Calculations on the gas-phase reaction WF6 + Si(OH)2(OSiH3)2 → W(OSi(OH)(OSiH3)2)F5 + HF (second reactant: a molecular model of a geminal silanol; surface modeled: silica) with PBE0-D3(BJ)//ωB97X-D3(BJ) (remark: not checked against measurements) yield an activation enthalpy at 298 K (from separated reactants, singlet path) of 52.2 kJ/mol.
Calculations on the gas-phase abstraction Ir(acac)(CO)2 + OH → Ir(CH3C(O)CHC(CH2)O)(CO)2 + H2O (acac: acetylacetonate) with r²SCAN-D4//ωB97X-D3(BJ) (remark: the same calculation in ωB97M-V missed its lab check on activation energies) yield an activation enthalpy at 298 K (from separated reactants, doublet path) of -28.4 kJ/mol.
With ωB97M(2)//PBE0-D3(BJ), we obtain for the gas-phase reaction BCl2(O2CH) → BHCl2 + CO2 (remark: not checked against measurements) an activation enthalpy at 298 K (one step) of 166.2 kJ/mol.
Calculations on the vapor-phase oxidative addition (OA) step Ir(CH2CHCH2)(CO)2 + SiH2Cl2 → Ir(CH2CHCH2)(SiH2Cl)Cl(CO)2 with r²SCAN-D4//ωB97X-D3(BJ) (remark: the same calculation in ωB97M-V missed its lab check on activation energies) yield an activation enthalpy at 298 K (from separated reactants, singlet path) of 55.9 kJ/mol.